Simulation summary

orthorhombic WNi (Pmma)
functional: DFT-r2SCAN
density of states within about 0.2 eV of the Fermi level: 0.702 states/eV per atom
mean Fermi velocity: 4.023 10⁵ m/s